| Compound | Case | Method | Remark | 0 K thermochemical threshold energy [eV] |
|---|---|---|---|---|
| the gas-phase dissociative electron attachment e⁻ + Si(OMe)4 → Si(OMe)3 + OCH3⁻ | - | ωB97M-V//ωB97X-D3(BJ) | not checked against measurements | 3.89 |
| the gas-phase dissociative ionization e⁻ + CHClI2 → CHClI + I⁺ + 2 e⁻ | - | ωB97M-V//ωB97X-D3(BJ) | - | 12.15 |
| dissociative (e,2e) reaction of gas-phase NbOCl₃ leading to neutral NbCl₃ and the O⁺ ion | - | ωB97M-V//ωB97X-D3(BJ) | not checked against measurements | 21.08 |
| dissociation of an isolated CrO₂Br₂ molecule into CrO₂Br and Br⁻ upon capture of a free electron | - | CCSD(T)//ωB97X-D3(BJ) | not checked against measurements; some of this molecule's thresholds have a large triples correction; spin-contaminated | -0.38 |
| dipolar dissociation (DD) channel e⁻ + Te(CF₃)Cl → Cl⁻ + [Te(CF₃)]⁺ + e⁻ (gas phase) | - | ωB97M-V//ωB97X-D3(BJ) | not checked against measurements | 8.23 |
| gas-phase dissociative electron attachment e⁻ + NEtMe2 → NEtMe + CH3⁻ | parent molecule: ethyldimethylamine | CCSD(T)//ωB97X-D3(BJ) | not checked against measurements | 3.21 |
| gas-phase dissociative ionization e⁻ + SiMe3(NEt2) → SiMe3 + NEt2⁺ (rearranged) + 2 e⁻ | - | r2SCAN-D4//ωB97X-D3(BJ) | not checked against measurements | 8.91 |
| gas-phase dissociative ionization e⁻ + WF6(NHMe2) → WF6 + HNMe2⁺ + 2 e⁻ | - | PBE0-D3(BJ)//ωB97X-D3(BJ) | not checked against measurements | 8.66 |
| gas-phase dissociative ionization e⁻ + SnMe3(O2CH) → SnMe3⁺ + O2CH + 2 e⁻ | - | r2SCAN-D4//ωB97X-D3(BJ) | not checked against measurements | 10.33 |
| gas-phase dissociative ionization e⁻ + SnMe3(NHtBu) → SnMe2(NHtBu) + CH3⁺ + 2 e⁻ | - | r2SCAN-D4//ωB97X-D3(BJ) | not checked against measurements | 12.66 |
| dissociation of an isolated InHF₂ molecule into InHF and F⁻ upon capture of a free electron | - | r2SCAN-D4//ωB97X-D3(BJ) | not checked against measurements | 1.41 |
| electron-induced ion-pair dissociation of gaseous TiCl(NH₃) into NH₃⁺ and TiCl⁻ | - | CCSD(T)//ωB97X-D3(BJ) | not checked against measurements; a ground state's spin is unsure | 9.93 |
| the gas-phase dissociative electron attachment e⁻ + SnCl2(NH2) → SnCl2⁻ + NH2 | - | ωB97M-V//ωB97X-D3(BJ) | not checked against measurements | -0.34 |
| O⁺ production in the gas phase through e⁻ + OH → O⁺ + H + 2e⁻ | - | PBE0-D3(BJ)//ωB97X-D3(BJ) | not checked against measurements | 18.14 |
| gas-phase dissociative electron attachment e⁻ + GaMe(NH3) → Ga(NH3) + CH3⁻ | - | PBE0-D3(BJ)//ωB97X-D3(BJ) | not checked against measurements | 2.61 |
| dipolar dissociation (DD) channel e⁻ + GeCl₂(PH₃) → Cl⁻ + [GeCl(PH₃)]⁺ + e⁻ (gas phase) | - | CCSD(T)//ωB97X-D3(BJ) | not checked against measurements | 6.97 |